Calculated properties

We ran HSE on rock-salt LuS (geometry optimized at the r²SCAN level) and found that its ballistic conductance per unit area across the (001) plane is 0.739 ×10¹⁵ S/m², its ballistic conductance per unit area across the (110) plane is 0.810 ×10¹⁵ S/m² and its ballistic conductance per unit area across the (111) plane is 0.835 ×10¹⁵ S/m².
When YAu (space group Cmcm) (r2SCAN structure, axes a < c < b) is calculated with LAK, the ballistic conductance per unit area across the (111) plane is 0.510 ×10¹⁵ S/m².
When orthorhombic Y₂Ru₃Ge₅ (space group Ibam) (structure optimized with r2SCAN, axes chosen so that b > a > c) is calculated with HSE (remark: this method found a gap on its coarse mesh, which may be false), the ballistic conductance per unit area across the (111) plane is 0.110 ×10¹⁵ S/m².
When orthorhombic BaPdSb₂ (space group Cmcm) (r2SCAN-relaxed structure, a < c < b) is calculated with LAK (remark: without dispersion, so weakly bound layers or chains may lie too far apart), the ballistic conductance per unit area across the (001) plane is 0.326 ×10¹⁵ S/m², the ballistic conductance per unit area across the (100) plane is 0.264 ×10¹⁵ S/m², the ballistic conductance per unit area across the (010) plane is 0.137 ×10¹⁵ S/m², the ballistic conductance per unit area across the (110) plane is 0.259 ×10¹⁵ S/m², the ballistic conductance per unit area across the (101) plane is 0.312 ×10¹⁵ S/m² and the ballistic conductance per unit area across the (011) plane is 0.319 ×10¹⁵ S/m².
We ran GGA-PBEsol on cubic LiRhGa₂ (space group Fm3̄m) (remark: not checked against measurements) and found that its ballistic conductance per unit area across the (001) plane is 0.960 ×10¹⁵ S/m², its ballistic conductance per unit area across the (110) plane is 0.915 ×10¹⁵ S/m², its ballistic conductance per unit area across the (111) plane is 0.947 ×10¹⁵ S/m² and its ballistic conductance per area, mean over all planes is 0.940 ×10¹⁵ S/m².
We ran r²SCAN on hexagonal Al₃Ir (space group P6₃/mmc) (remark: not checked against measurements; the lattice has imaginary phonons at 295 K in one or more functionals) and found that its ballistic conductance per unit area across the (0001) plane is 0.338 ×10¹⁵ S/m², its ballistic conductance per unit area across the (101̄0) plane is 0.235 ×10¹⁵ S/m², its ballistic conductance per unit area across the (112̄0) plane is 0.237 ×10¹⁵ S/m², its ballistic conductance per unit area across the (101̄1) plane is 0.257 ×10¹⁵ S/m² and its ballistic conductance per area, mean over all planes is 0.271 ×10¹⁵ S/m².
When tetragonal SrZn₁₁ (space group I4₁/amd) (geometry optimized at the r²SCAN level) is calculated with GGA-PBEsol, the ballistic conductance per unit area across the (001) plane is 0.278 ×10¹⁵ S/m², the ballistic conductance per unit area across the (100) plane is 0.323 ×10¹⁵ S/m², the ballistic conductance per unit area across the (110) plane is 0.317 ×10¹⁵ S/m², the ballistic conductance per unit area across the (101) plane is 0.305 ×10¹⁵ S/m² and the ballistic conductance per unit area across the (111) plane is 0.315 ×10¹⁵ S/m².
We ran HSE on hexagonal ZrNiAl (space group P6̄2m) (geometry optimized at the r²SCAN level) and found that its ballistic conductance per unit area across the (0001) plane is 0.564 ×10¹⁵ S/m², its ballistic conductance per unit area across the (101̄0) plane is 0.0995 ×10¹⁵ S/m², its ballistic conductance per unit area across the (112̄0) plane is 0.0994 ×10¹⁵ S/m² and its ballistic conductance per unit area across the (101̄1) plane is 0.488 ×10¹⁵ S/m².
We ran LAK on orthorhombic ScGe (space group Cmcm) (remark: not checked against measurements) and found that its ballistic conductance per unit area across the (001) plane is 0.781 ×10¹⁵ S/m², its ballistic conductance per unit area across the (100) plane is 0.226 ×10¹⁵ S/m², its ballistic conductance per unit area across the (010) plane is 0.321 ×10¹⁵ S/m², its ballistic conductance per unit area across the (110) plane is 0.250 ×10¹⁵ S/m², its ballistic conductance per unit area across the (101) plane is 0.582 ×10¹⁵ S/m² and its ballistic conductance per unit area across the (011) plane is 0.734 ×10¹⁵ S/m².
When Ni2Ge (space group Pnma) (r2SCAN structure, axes b < a < c) is calculated with GGA-PBEsol, the ballistic conductance per unit area across the (001) plane is 0.568 ×10¹⁵ S/m², the ballistic conductance per unit area across the (100) plane is 0.645 ×10¹⁵ S/m², the ballistic conductance per unit area across the (010) plane is 0.615 ×10¹⁵ S/m², the ballistic conductance per unit area across the (110) plane is 0.642 ×10¹⁵ S/m², the ballistic conductance per unit area across the (101) plane is 0.632 ×10¹⁵ S/m² and the ballistic conductance per unit area across the (011) plane is 0.610 ×10¹⁵ S/m².
We ran GGA-PBEsol on Zr2Ir (space group I4/mcm) (r2SCAN structure) (remark: the lattice has imaginary phonons at 295 K in one or more functionals) and found that its ballistic conductance per unit area across the (001) plane is 0.535 ×10¹⁵ S/m², its ballistic conductance per unit area across the (100) plane is 0.513 ×10¹⁵ S/m², its ballistic conductance per unit area across the (110) plane is 0.512 ×10¹⁵ S/m², its ballistic conductance per unit area across the (101) plane is 0.560 ×10¹⁵ S/m² and its ballistic conductance per unit area across the (111) plane is 0.552 ×10¹⁵ S/m².
When cubic V₃Zn₂N (space group P4₁32) (geometry optimized at the r²SCAN level) is calculated with r²SCAN, the ballistic conductance per unit area across the (001) plane is 0.171 ×10¹⁵ S/m², the ballistic conductance per unit area across the (110) plane is 0.165 ×10¹⁵ S/m² and the ballistic conductance per unit area across the (111) plane is 0.167 ×10¹⁵ S/m².
We ran HSE on tetragonal RhHg₂ (space group P4/mmm) (geometry optimized at the r²SCAN level) and found that its ballistic conductance per unit area across the (001) plane is 0.483 ×10¹⁵ S/m², its ballistic conductance per unit area across the (100) plane is 0.439 ×10¹⁵ S/m², its ballistic conductance per unit area across the (110) plane is 0.556 ×10¹⁵ S/m², its ballistic conductance per unit area across the (101) plane is 0.441 ×10¹⁵ S/m² and its ballistic conductance per unit area across the (111) plane is 0.422 ×10¹⁵ S/m².
We ran GGA-PBEsol on YMg4Cu (space group Cmmm) (r2SCAN structure, axes c < a < b) and found that its ballistic conductance per unit area across the (111) plane is 0.463 ×10¹⁵ S/m².
We ran GGA-PBEsol on β-TiCu₄ (structure optimized with r2SCAN, axes chosen so that c > a > b) and found that its ballistic conductance per unit area across the (001) plane is 0.445 ×10¹⁵ S/m², its ballistic conductance per unit area across the (100) plane is 0.453 ×10¹⁵ S/m², its ballistic conductance per unit area across the (010) plane is 0.550 ×10¹⁵ S/m², its ballistic conductance per unit area across the (110) plane is 0.510 ×10¹⁵ S/m², its ballistic conductance per unit area across the (101) plane is 0.444 ×10¹⁵ S/m² and its ballistic conductance per unit area across the (011) plane is 0.531 ×10¹⁵ S/m².
We ran HSE on orthorhombic TiOsGe (space group Ima2) (structure optimized with r2SCAN, axes chosen so that b > a > c) and found that its ballistic conductance per unit area across the (111) plane is 0.133 ×10¹⁵ S/m².
When cubic Laves phase CaPt₂ (geometry optimized at the r²SCAN level) is calculated with r2SCAN + SOC, the ballistic conductance per unit area across the (001) plane is 0.589 ×10¹⁵ S/m², the ballistic conductance per unit area across the (110) plane is 0.604 ×10¹⁵ S/m² and the ballistic conductance per unit area across the (111) plane is 0.575 ×10¹⁵ S/m².
When hexagonal YRu₃B₂ (space group P6/mmm) (geometry optimized at the r²SCAN level) is calculated with r²SCAN, the ballistic conductance per unit area across the (0001) plane is 0.771 ×10¹⁵ S/m², the ballistic conductance per unit area across the (101̄0) plane is 0.591 ×10¹⁵ S/m², the ballistic conductance per unit area across the (112̄0) plane is 0.591 ×10¹⁵ S/m² and the ballistic conductance per unit area across the (101̄1) plane is 0.741 ×10¹⁵ S/m².
We ran HSE on orthorhombic LuPd₂Si (space group Pnma) (crystal structure from r²SCAN, lattice constants ordered c < b < a) and found that its ballistic conductance per unit area across the (001) plane is 0.182 ×10¹⁵ S/m², its ballistic conductance per unit area across the (100) plane is 0.201 ×10¹⁵ S/m², its ballistic conductance per unit area across the (010) plane is 0.337 ×10¹⁵ S/m², its ballistic conductance per unit area across the (110) plane is 0.268 ×10¹⁵ S/m², its ballistic conductance per unit area across the (101) plane is 0.200 ×10¹⁵ S/m² and its ballistic conductance per unit area across the (011) plane is 0.251 ×10¹⁵ S/m².
When orthorhombic SrIrIn₄ (space group Pmma) (r²SCAN geometry, b < c < a setting) is calculated with LAK, the ballistic conductance per unit area across the (001) plane is 0.198 ×10¹⁵ S/m², the ballistic conductance per unit area across the (100) plane is 0.205 ×10¹⁵ S/m², the ballistic conductance per unit area across the (010) plane is 0.297 ×10¹⁵ S/m², the ballistic conductance per unit area across the (110) plane is 0.291 ×10¹⁵ S/m², the ballistic conductance per unit area across the (101) plane is 0.211 ×10¹⁵ S/m² and the ballistic conductance per unit area across the (011) plane is 0.287 ×10¹⁵ S/m².
We ran TASK on tetragonal Cu₂As (space group P4/nmm) (remark: not checked against measurements) and found that its ballistic conductance per unit area across the (001) plane is 0.595 ×10¹⁵ S/m², its ballistic conductance per unit area across the (100) plane is 0.774 ×10¹⁵ S/m², its ballistic conductance per unit area across the (110) plane is 0.768 ×10¹⁵ S/m², its ballistic conductance per unit area across the (101) plane is 0.716 ×10¹⁵ S/m², its ballistic conductance per unit area across the (111) plane is 0.740 ×10¹⁵ S/m² and its ballistic conductance per area, mean over all planes is 0.716 ×10¹⁵ S/m².
When CaGe (space group Cmcm) (r2SCAN structure, axes c < a < b) is calculated with HSE, the ballistic conductance per unit area across the (001) plane is 0.302 ×10¹⁵ S/m², the ballistic conductance per unit area across the (100) plane is 0.225 ×10¹⁵ S/m², the ballistic conductance per unit area across the (010) plane is 0.160 ×10¹⁵ S/m², the ballistic conductance per unit area across the (110) plane is 0.225 ×10¹⁵ S/m², the ballistic conductance per unit area across the (101) plane is 0.278 ×10¹⁵ S/m² and the ballistic conductance per unit area across the (011) plane is 0.289 ×10¹⁵ S/m².
We ran r²SCAN on orthorhombic LuRuGe (space group Pnma) (structure optimized with r2SCAN, axes chosen so that c > a > b) and found that its ballistic conductance per unit area across the (001) plane is 0.494 ×10¹⁵ S/m², its ballistic conductance per unit area across the (100) plane is 0.341 ×10¹⁵ S/m², its ballistic conductance per unit area across the (010) plane is 0.635 ×10¹⁵ S/m², its ballistic conductance per unit area across the (110) plane is 0.571 ×10¹⁵ S/m², its ballistic conductance per unit area across the (101) plane is 0.434 ×10¹⁵ S/m² and its ballistic conductance per unit area across the (011) plane is 0.616 ×10¹⁵ S/m².
We ran GGA-PBEsol on cubic HfIr₃ (space group Pm3̄m) (geometry optimized at the r²SCAN level) and found that its ballistic conductance per unit area across the (001) plane is 0.961 ×10¹⁵ S/m², its ballistic conductance per unit area across the (110) plane is 0.933 ×10¹⁵ S/m² and its ballistic conductance per unit area across the (111) plane is 0.941 ×10¹⁵ S/m².